Computed values

compound, space group, system, method, result
AuGeAs2, C2/m, at 20 GPa, r²SCAN, lowest optical phonon at the zone centre (negative if imaginary) 65.80 cm⁻¹
CuKNa4O2Se, P4/mmm, uniaxial strain ∥ [001]: -1.5%, N12, lowest optical phonon at the zone centre (negative if imaginary) 74.29 cm⁻¹; mean electronic relative permittivity 3.487; long-wavelength refractive index (mean over directions) 1.867; birefringence (extraordinary less ordinary index) 0.030
Zr3Al, P63/mmc, -, r²SCAN, lowest optical phonon at the zone centre (negative if imaginary) 96.81 cm⁻¹
Sc2AgSn, Fm-3m, -, LDA, lowest optical phonon at the zone centre (negative if imaginary) 86.79 cm⁻¹
zinc-blende MgSe, F-43m, -0.75% biaxial strain in the (110) plane, PBEsol, lowest optical phonon at the zone centre (negative if imaginary) 273.1 cm⁻¹; mean lattice thermal conductivity at 300 K 17.85 W/(m K); mean lattice thermal conductivity at 300 K with a single isotope of each element 19.07 W/(m K)
AuC4K3N4, R3c, -, PET-OMat-S (machine-learned potential), lowest optical phonon at the zone centre (negative if imaginary) 17.55 cm⁻¹
AuNb7, P4/mmm, -, PBEsol, lowest optical phonon at the zone centre (negative if imaginary) 94.75 cm⁻¹
Ge2LaRhZn, I-4m2, -, PBEsol, lowest optical phonon at the zone centre (negative if imaginary) 58.90 cm⁻¹; resistivity from phonons at 300 K (in the basal plane) 63.09 μΩ cm; resistivity from phonons at 300 K (along c) 42.28 μΩ cm; electron-phonon coupling constant λ 0.584; electrons' mean free path at 300 K 3.711 nm
HgSeTe3Zn3, R3m, under an applied pressure of 2 GPa, PBEsol, lowest optical phonon at the zone centre (negative if imaginary) 18.47 cm⁻¹
NaAuBaTeSe, P2, -1.6% uniaxial strain along [010], r²SCAN, lowest optical phonon at the zone centre (negative if imaginary) 36.48 cm⁻¹; mean electronic relative permittivity 5.392; long-wavelength refractive index (mean over directions) 2.322
HfZrGa, P4/nmm, -, PBEsol, lowest optical phonon at the zone centre (negative if imaginary) 76.60 cm⁻¹
LiNSr2Te, P4/mmm, -, PET-OMAD-S (machine-learned potential), lowest optical phonon at the zone centre (negative if imaginary) 84.89 cm⁻¹
AuHfTi2, P4/mmm, cell parameters taken from HfZr2Au, HISS, lowest optical phonon at the zone centre (negative if imaginary) 19.74 cm⁻¹
ReTa2W2, I4mm, -, PET-OMAD-S (machine-learned potential), lowest optical phonon at the zone centre (negative if imaginary) 100.7 cm⁻¹
AsNi5Si, P4/mmm, uniaxial strain ∥ [001]: +1%, PBEsol, lowest optical phonon at the zone centre (negative if imaginary) 147.8 cm⁻¹
Cd2S3SeZn2, Amm2, -, PBEsol, lowest optical phonon at the zone centre (negative if imaginary) 40.07 cm⁻¹